Calculated properties

beta-gallium sesquioxide in C2/m, no. 12 by PBE+D4 (remark: doubtful: it includes the strain energy of another functional's geometry) -> formation energy -1.95 eV per atom [observed: formation enthalpy = -1080 kJ/mol (298 K)]